SG4 predicts that P substituting for B in LaIr4B4 (P42/n) (1 in 16) (remark: doubtful: it includes the strain energy of another functional's geometry) has a ΔE$_{sub}$ of 0.56 eV.